Formula, Symmetry, System, Functional, Remark, Result, experiment
Ba1 O1, "P63mc, hexagonal", on the lattice of PbO, HSE06, -, computed smallest direct gap 4.414 eV, "unstrained Ba1 O1 (NaCl type, Fm-3m): smallest direct gap = 3.98 eV (single crystal, 2 K, direct gap at X point)"
NiPt5Cu4Ga2, C2/m, -, MACE-MPA-0 (machine-learned potential), -, volume 13.8 Å³ per atom, -
cubic Y2O3, Ia-3, -, LC-ωPBE+SOC, -, computed band gap 10.96 eV, band gap = 5.6 eV (approximate value)
Al1 Ca1 Ga2 Mg1, "I-4m2, tetragonal", -, r²SCAN+D3(BJ), -, computed band gap 0.00 eV, -
Co1 Si1, "Pnma, orthorhombic", -, GGA-PBEsol, -, computed band gap 0.00 eV, -
YAgSn2S4, P2/m, -, GGA-PBEsol, doubtful, mean electronic relative permittivity 13.60; long-wavelength refractive index (mean over directions) 3.688, -
ordered Mg0.2Zn0.8O, "I-4m2, tetragonal", -, HSE06, -, elastic constant C13 125.4 GPa; elastic constant C33 167.8 GPa; elastic constant C44 75.82 GPa; Poisson's ratio (Hill average) 0.350; longitudinal speed of sound in a polycrystal 6.307 km/s; transverse speed of sound in a polycrystal 3.028 km/s, -
ordered Cs0.5Na0.5Cl, "P4/nmm, tetragonal", -, HSE06, -, computed band gap 5.99 eV, -